First-principles data

Q: What does r2SCAN+rVV10 give for a nanosheet of Co₂AsTe₂ (two layers, parallel, Te over Te)?
A: The density of states within about 0.2 eV of the Fermi level is 0.442 states/eV per atom and the binding energy of the two layers is 0.248 J/m².